Simulation summary

| formula | space group | case | method | result |
|---|---|---|---|---|
| Ba2HgAsBi | Cmc21 | - | PBEsol | computed band gap 0.00 eV |
| As2 O8 Sc1 Y1 | I4̄m2 | Vac_O× defect (site 2 of 2), 48 atoms per supercell, pure elements as reference | r2SCAN+D3(BJ) | energy of formation 2.75 eV |